Simulation summary

AsNS₂F₆ [#12] was studied in optB88-vdW (remark: without LO-TO splitting), where its highest zone-center phonon frequency equals 1474 cm-1.
Within DFT-PBEsol, CaPtPb2O6 [Cmmm] (+4.5% uniaxial strain along [100]) (remark: without LO-TO splitting) is found to have a highest zone-center phonon frequency of 592 cm-1.